First-principles data

compound & space group & case & functional & remark & result \\
\hline
hydrolysis of the Ge-Ge bond in Ge(OH)2F-GeH3 (a cluster model of germanium) in aqueous solution & - & +3 explicit H2O, pure H2O, direct, no adduct, not the lowest path found & LC-ωPBE-D3(BJ)/SMD//B3LYP-D4 & this method missed its lab check; a structure keeps a stray imaginary mode; ωB97M-V's barriers for Ge and SiGe are far above those from measured etch rates & Δ‡G at 25 °C (greatest increase from the reactants or any preceding local minimum) 179.7 kJ mol⁻¹ \\
atomic F adsorbed on Al-terminated Al3Ta(110) precovered with 2.9 I per nm² & - & 1.4 nm² cell & rev-vdW-DF2 & - & total net Bader charge summed over the adsorbate atoms -0.98 e; change in work function due to adsorption 0.05 eV; wavenumber of the stiffest harmonic adsorbate mode 367 1/cm \\
α-cristobalite SiO2(101) with 4.9 single silanols per nm² & - & band of the free O-H stretch of hydrogen-bonded OH2 bonded to Mg (one mode per cell) at the reacting site before the step Mg-O-H* + HfCl4 → Mg-O-HfCl3* + HCl (earlier: MgCp2 binds at O-H and loses Cp as CpH, then H2O replaces the grafted group's Cp with OH, releasing CpH), 1.6 nm² cell & GGA-PBEsol & other bonds also changed, which the equation doesn't show & ⟨d⟩ of the stretching bonds 0.970 Å \\
amorphous InGaZnO_x (In/Ga/Zn molar ratio 2/1/2) & - & Ga atom (bonded to 5 O; 3.56 Å from the defect) at an O vacancy (charge +2; the missing O was bonded to 3 In and 1 Zn; nearest metals Zn at 2.0 Å, In at 2.2 Å, In at 2.6 Å, Zn at 2.8 Å and In at 3.2 Å) & HSE06 on r²SCAN geometries & such values missed their lab check; a learned potential made the glass & ⁷¹Ga C_Q -16.0 MHz \\
amorphous InGaZnO_x (In/Ga/Zn molar ratio 2/2/1) & - & O atom (of a hydroxyl; neighbours In at 2.16 Å (which has 5 O), In at 2.24 Å (6 O), In at 2.30 Å (6 O); H at 1.020 Å; 1.02 Å from the defect) at interstitial H (charge +1; as a hydroxyl; nearest metals In at 2.3 Å, In at 2.6 Å, In at 2.7 Å, In at 2.7 Å and Ga at 3.0 Å) & r²SCAN with half a core hole & such values missed their lab check; a learned potential made the glass; includes a lasting rearrangement of the glass & O K-edge onset energy relative to that of the same atom in the defect-free cell 2.12 eV; shift of the intensity-weighted mean energy of the O K-edge absorption vs. the same atom with the defect absent 1.77 eV \\
gaseous GaCl3(thf) & - & name: trichloro(tetrahydrofuran)gallium & binary-encounter-Bethe (BEB) theory on G0W0 levels//ωB97X-D3(BJ) & not checked against measurements & σ_ion (total, electron impact, 100 eV) 23.9 Å²; σ_ion (total, electron impact, 200 eV) 19.2 Å²; σ_ion (total, electron impact, 500 eV) 11.5 Å²; σ_ion (total, electron impact, 1000 eV) 7.09 Å² \\
amorphous Si4O5N2 network & - & reaction Si-O + HBr → Si-Br + H-O of one molecule with one Si-O bond, single site chosen for a low-energy transition state: bond length 1.62 Å, Si under attack with 2 O and 2 N neighbors, departing O with 2 Si neighbors and a bond angle of 132° & r²SCAN+rVV10 & a learned potential made the glass; the attacked bond doesn't fully break & calculated band gap Eg at Γ for the transition structure 4.35 eV; calculated zone-centre energy gap of the cell at the product geometry 4.24 eV \\
cubic IrAl & No. 221 & molybdenum diffusion via vacancies, Ir-site substitutional–vacancy pair, vacancy also on the Ir site & optB86b-vdW on r²SCAN geometries & the same calculation in r2SCAN missed its lab check; may not be converged with the cell's size; a structure wasn't relaxed in its final electronic state; an upper bound & Ea for diffusion at constant cv 4.89 eV \\
S diffusion away from the bulk at the Si-terminated Mo3Si(110) surface & - & 1.5 × 10¹⁴ S atoms/cm², migration from the most favorable site 2.15–4.3 Å deep to the most favorable one no deeper than 2.15 Å & RPBE on rescaled rev-vdW-DF2 geometries & not checked against measurements; metastable, as a structure with a displaced host atom lies over 1 eV lower & overall ΔE‡ (no ZPE correction) 0.93 eV \\
TiSi2 & Cmcm & free-standing 1.36 nm diameter [100] nanowire, 36 atoms per repeat, as Ti12Si24, 300 K, current along the wire & PBEsol on rescaled r²SCAN geometries & not checked against measurements; functionals differ widely on its moments; its moments gain little, and may vanish with more k-points & ballistic conductance Gb 9.09 G₀; G_ballistic/A 0.492 ×10¹⁵ S/m²; ballistic conductance per area normalized to the bulk value 1.30; fraction of bulk conductivity at the same constant scattering time 0.713; majority-spin fraction of the ballistic conductance 50 % \\
amorphous form of InGaZnO4 & - & O atom (bonded to 3 In and 1 Ga; 3.23 Å from the defect) at an O vacancy with one H 2.3 Å away (charge -1; as H on metal; the missing O was bonded to 3 In and 1 Ga; the metals nearest to the vacant site are In at 1.9 Å, In at 1.9 Å, Ga at 2.1 Å, In at 2.6 Å and Ga at 3.6 Å) & HSE06 on r²SCAN geometries & such values missed their lab check; a learned potential made the glass; it may ionize in a larger cell; metals trap two of the electrons, and in HSE06 such forms are almost never as stable as charge +1 & nuclear quadrupole coupling constant C_Q of ¹⁷O 3.67 MHz \\
4H-SiC & P63mc & Nb on Si's site, 4H polytype, quasi-cubic (k) Si site, charge -1, 2 unpaired electrons, no free-carrier scattering, 1e20 defects/cm³, averaged over directions & HSE06 (partly with r²SCAN force constants) + T-matrix and Boltzmann transport & the same calculation in r2SCAN missed its lab check on dopants that give free carriers; the defect's scattering is probably a little low; leaves out scattering by the defect's spin or reorientation; rough, as its electronic state depends on the k-points & lattice thermal conductivity κL at 300 K for a boundary mean free path of 20 nm 25.5 W/mK; lattice thermal conductivity κL at 300 K for a boundary mean free path of 100 nm 52.9 W/mK; lattice thermal conductivity κL at 300 K for a boundary mean free path of 1000 nm 84.7 W/mK \\
rock salt AlN with Be on 8.33% of the cation sites and Ti on 8.33% of the cation sites & - & stress-free, one quasi-random Al40Be4Ti4N48 cell & r²SCAN+rVV10 & - & effective coordination number (ECN) of Al 6.0; d_mean(Al), bond length 2.017 Å; effective coordination number (ECN) of Ti 5.7; d_mean(Ti), bond length 2.033 Å; effective coordination number (ECN) of Be 3.3; d_mean(Be), bond length 1.810 Å \\
F-43m GaAs host with lead incorporated at 1.56% of the gallium lattice positions (3.4×10²⁰ cm⁻³) & - & without spin-orbit coupling, periodic arrangement of neutral dopant atoms, undoped bulk r2SCAN cell dimensions & r²SCAN & not checked against measurements; its carriers are neither clearly free nor bound; the conduction band edge is ill-defined & doping-induced shift of the lowest level of the split conduction band edge -0.158 eV; unfolded spectral weight of the lowest component of the split conduction band minimum 47 %; energy of the second-lowest split conduction-band-edge level in the doped crystal relative to the undoped edge 0.071 eV; CB-edge spectral weight in the 2nd-lowest split level 52 % \\
reactant complex of the gas-phase abstraction Sc(Me-amd)3 + CH3 → Sc(CH3NC(CH3)NCH2)(Me-amd)2 + CH4 & - & doublet; Me-amd: N,N'-dimethylacetamidinate & ωB97X-D3(BJ) & - & C-H bond length (bond that breaks during the reaction) 1.11 Å; bond order (Mayer) of the C–H bond broken on going from reactants to products 0.94; C–H distance (bond formed in the reaction) 3.00 Å; MBO of the C–H bond that forms in the reaction 0.00 \\
an extra Ga atom in amorphous Si3N4 & - & charge +1, mean over cells & r²SCAN & a learned potential made the glass; an electronic state is unsure & Bader charge on the gallium (Ga) atom at the migration transition state 0.87 e \\
ZnO & P63mc & Zn vacancy at the threading edge (a-type) dislocation, Burgers vector 1/3⟨11-20⟩, line along [0001], glide plane (1-100), core structure: 8 ring, one defect per 10.4 Å of line & HSE06 on r²SCAN geometries & not checked against measurements & most stable charge state at the dislocation core with the Fermi level at mid-gap -1 e; ground-state charge of the defect in bulk material away from the dislocation, EF at the middle of the band gap -2 e; core-site defect level (0/-1) above bulk Ev 0.54 eV; core-site defect level (-1/-2) above bulk Ev 1.57 eV; ε(0/-1) − E_VBM in the bulk 0.66 eV; ε(-1/-2) − E_VBM in the bulk 0.91 eV \\
amorphous InGaZnO_x (In/Ga/Zn molar ratio 4/1/1) & - & O atom (bonded to 4 In; 3.70 Å from the defect) at interstitial H (charge +1; as a hydroxyl; nearest metals Zn at 2.4 Å, Ga at 2.5 Å, In at 2.6 Å, In at 2.8 Å and In at 2.9 Å) & r²SCAN & not checked against measurements; a learned potential made the glass; without the cell's charged background, about 0.2 eV higher per unit of positive charge; with the core hole its sign may differ & initial-state chemical shift of the O 1s binding energy from its mean in the defect-free film 0.33 eV; initial-state ΔBE(O 1s) vs. the same atom without the defect 0.03 eV \\
amorphous Ga-Zn-O with Ga:Zn = 5:1 & - & Ga atom (bonded to 4 O; to 5 O without the defect; 2.44 Å from the defect) at an O vacancy (charge +2; the missing O was bonded to 2 Ga and 1 Zn; nearest metals Zn at 2.2 Å, Ga at 2.4 Å, Ga at 2.9 Å, Zn at 3.3 Å and Ga at 3.3 Å) & HSE06 on r²SCAN geometries & such values missed their lab check; a learned potential made the glass; includes a lasting rearrangement of the glass & ⁷¹Ga C_Q 16.8 MHz \\
O atom transfer from adsorbed MoOBr4 to the Si-terminated Mo5Si3(110) surface, leaving MoBr4* & - & - & rev-vdW-DF2 & this method missed its lab check; the barrier may be far too high, as the path may not begin at the reactant's lowest pose & barrier height from the adsorbed reactant to the transition state 0.82 eV; Ea,app (from the gas-phase reactant) -3.04 eV \\
polar orthorhombic (Pca21) ZrO2 with Sr on 6.25% of the cation sites and Ta on 12.5% of the cation sites & - & stress-free, one quasi-random Zr26Ta4Sr2O64 cell, lowest unconstrained path found for polarization reversal in 32 formula units & r²SCAN & not checked against measurements; its saddle is one of uniform reversal & activation barrier for ferroelectric switching 17.0 meV per formula unit \\
gaseous SiF(OH) & - & name: fluoro(hydroxo)silicon & binary-encounter-Bethe (BEB) theory on G0W0 levels//ωB97X-D3(BJ) & not checked against measurements & electron energy at the peak of the ionisation cross section 86 eV \\
polar o-Hf0.5Zr0.5O2 with 6.25% of the cations replaced by Al and 1.56% of the O sites left vacant as compensation & - & (001) film with εxx = εyy = +1% in the film plane, one Hf15Zr15Al2O63 SQS supercell, all polar units switched together via the tetragonal phase & HSE06 on r²SCAN+rVV10 geometries & the tetragonal structure is distorted & calculated E_gap (at the transition state) 5.1 eV \\
reaction HCl* → Cl* + H* on Ni-terminated δ-Ni2Si(100) (axes b < a < c) precovered with 2.9 PF3 per nm² & - & lateral cell area: 1.05 nm² & rev-vdW-DF2 & not checked against measurements & ΔE_rxn (species adsorbed separately) -1.01 eV \\
Br-doped cubic ZnS (F-43m) with 6.25% of the S sites substituted (1.6×10²¹ cm⁻³) & - & without spin-orbit coupling, periodic arrangement of neutral dopant atoms, undoped bulk r2SCAN cell dimensions & TASK on r²SCAN geometries & not checked against measurements & electron–dopant scattering potential (rms matrix element × cell volume) for states 1.17 Å⁻¹ apart and 1.21 eV from the band edge 10 eV Å³ \\
orthorhombic iridium monosilicide (IrSi) & No. 62 & vanadium-for-silicon substitution, element-rich limits at μi = μi(pure element) or where a vacancy formation energy reaches zero, other compounds neglected & r²SCAN & not checked against measurements & dissolution energy of V from bulk V (Ir-rich) -0.17 eV; dissolution energy of V from bulk V (Si-rich) 1.29 eV \\
monoanion [GaF3(OH)(H2O)]⁻ in water solution & - & TBP geometry, singlet & ωB97M-V/SMD//B3LYP-D4 with no outer waters & - & Ga IAO atomic charge 1.43 e; mean partial charge per fluorine ligand in the intrinsic atomic orbital basis -0.67 e; sum of IAO atomic charges over the OH ligand -0.57 e; IAO charge on the water ligand 0.14 e; IAO charge on the most positive H 0.427 e \\
HfZrO4 & Pc & Mg on Hf's site next to a vacancy of O, an ordered alloy, in its lowest form at each charge & DD-r²SCAN & not checked against measurements & min eig(Pij), elastic dipole tensor, q = -2, EF − E_VBM = 0 (positive for expansion) -5.2 eV; intermediate principal double-force moment of the defect (elastic dipole, positive = expansive), charge -2, Fermi level at the top of the valence band -2.1 eV; maximum eigenvalue of the elastic dipole tensor Pij for q = -2 and EF = E_VBM (positive = expansive) 4.7 eV \\
the reaction HCl* → Cl* + H* on Si-terminated NbSi2(10-12) precovered with 5.2 Cl per nm² & - & 1.53 nm² cell & rev-vdW-DF2 & - & stretched Cl-H bond length in the TS geometry (bond breaking) 1.51 Å; absolute value of the transition-state imaginary frequency, frozen slab 528 1/cm; net atomic Bader charges summed over the adsorbate in the transition state -0.26 e; ΔZPE‡ (forward) -0.10 eV \\
clean Mo(110) & - & ordered monolayer of the alcohol C10H5F17O (R-OH → RO* + ½ H2, R = 1H,1H,2H,2H-perfluorodecyl), 2.38 molecules/nm², 1 per cell & optB88-vdW on rev-vdW-DF2 geometries & this kind of calculation missed its lab check; such changes were mostly too negative; noisy by about 0.05 eV & work-function modification Δϕ due to the coating -0.65 eV \\
conversion of adsorbed cyclo[C(CC)CCCHCH] to adsorbed CHCHC(CC)CC on RuAl(110) terminated by both Al and Ru & - & - & optB88-vdW//rev-vdW-DF2 & the same calculation in rev-vdW-DF2 missed its lab check & barrier height from the adsorbed reactant to the transition state 1.44 eV \\
rutile stannic oxide & - & (Ga_{Sn} + V_{O}) complex, charge +2, spin 1/2, about Cs symmetry, nucleus: Sn with 6 O at 2.02 to 2.20 Å, 2.2 Å from the atom with the most spin & DD-PBE0 on HSE06 geometries & - & atomic spin population (Voronoi partitioning) -0.006 electrons \\